When Pd₂Ni₇Fe [P2/m] is calculated with r2SCAN + spin-orbit coupling, the MAE per unit volume is 0.73 MJ/m³, the magnetocrystalline energy is 0.067 meV per magnetic atom, the μ₀H_a is 2.1 T, the magnetic hardness parameter κ is 1.10 and the theoretical (BH)_max is 150 kJ/m³. We ran r2SCAN on 193Ir Mössbauer spectroscopy of InMoIr₂ [P4/mmm] and found that its ΔEQ(Ir) is 1.93 mm/s, its Vzz at the Ir nucleus is 12.5 ×10²¹ V/m² and its EFG asymmetry parameter η at the Ir site is 0.00.